Simulation summary

WNbS2Te2 (space group P-6m2), neutral V_Nb, simulation box of 24 atoms by optB88-vdW → average DOS within approximately ±0.4 eV of the Fermi level 0.373 states/eV per atom
Al8Cu2RhTi (space group P422), neutral V_Al, simulation box of 24 atoms by DFT-PBE → average DOS within approximately ±0.4 eV of the Fermi level 0.463 states/eV per atom
HfScSi (space group P63/mmc), neutral V_Sc, simulation box of 36 atoms by DFT-PBE → average DOS within approximately ±0.4 eV of the Fermi level 0.830 states/eV per atom
TiYSi (space group P4/nmm), Al_Si, 12.5% Al substitution by DFT-PBEsol → average DOS within approximately ±0.4 eV of the Fermi level 1.125 states/eV per atom
SnInAuPd3 (space group P3m1) by DFT-PBE → average DOS within approximately ±0.4 eV of the Fermi level 0.393 states/eV per atom
Ga4N3P (space group P3m1) by DFT-PBEsol → average DOS within approximately ±0.4 eV of the Fermi level 0.062 states/eV per atom
Pt3Co3Fe2 (space group P-4m2), Cu_Fe (next to 8 Co and 4 Pt), 25% Cu substitution by DFT (LDA) → average DOS within approximately ±0.4 eV of the Fermi level 1.167 states/eV per atom, spin polarisation of the electronic states near the Fermi level -32.00 %, total spin magnetic moment of the cell 19.51 Bohr magnetons, maximum local spin moment 2.772 Bohr magnetons
Ta2NbN3 (space group P3), Sb substituting for Ta (site 4 of 4), 25% Sb by RPBE → average DOS within approximately ±0.4 eV of the Fermi level 0.300 states/eV per atom
Cu3SbSe4 (space group I-42m) by PBE+D3(BJ) → average DOS within approximately ±0.4 eV of the Fermi level 0.439 states/eV per atom
1T-PtSe2 (space group P-3m1), P_Se, site fraction 1/18 by optB88-vdW (remark: doubtful) → average DOS within approximately ±0.4 eV of the Fermi level 0.241 states/eV per atom
Hf3CN2 (space group P-3m1), B substituting for C, 1 in 4 by BLYP → average DOS within approximately ±0.4 eV of the Fermi level 0.258 states/eV per atom
Heusler TiFe2Sn (space group Fm-3m), Co substituting for Fe, 25% Co by DFT-PBEsol → average DOS within approximately ±0.4 eV of the Fermi level 0.518 states/eV per atom, total spin magnetic moment of the cell 0.984 Bohr magnetons, maximum local spin moment 0.704 Bohr magnetons
Si2GeC (space group P-4m2) by PW91 → average DOS within approximately ±0.4 eV of the Fermi level 0.178 states/eV per atom
Zr4Co7Ge6 (space group Im-3m), Hf substituting for Zr, 25% Hf by DFT-PBE → average DOS within approximately ±0.4 eV of the Fermi level 0.521 states/eV per atom
CuLaSi (space group P63/mmc), As_Si, site fraction 1/8 by DFT-PBEsol → average DOS within approximately ±0.4 eV of the Fermi level 0.594 states/eV per atom
NbTa2C3 (space group C2/m), Ti_Nb, site fraction 1/5 by PW91 → average DOS within approximately ±0.4 eV of the Fermi level 0.331 states/eV per atom